Computed values

According to harmonic transition-state theory on rev-vdW-DF2, H loss from cyclo[CH$_2$CH$_2$CH$_2$CH$_2$CH$_2$CH$_2$CH$_2$CH]* to the surface, giving cyclo[CH$_2$CH$_2$CH$_2$CH$_2$CH$_2$CH$_2$CHCH]* + H*, on Rh(111) (remark: this method missed its lab check on barriers) has a log10 of the rate constant of the forward reaction in s⁻¹ at 200 °C of 10.0, a log10 of the rate constant of the forward reaction in s⁻¹ at 300 °C of 10.6, a log10 of the rate constant of the forward reaction in s⁻¹ at 400 °C of 11.0 and a log10 of the reverse rate constant in s⁻¹ at 300 °C, per site at unit coverages of 4.8.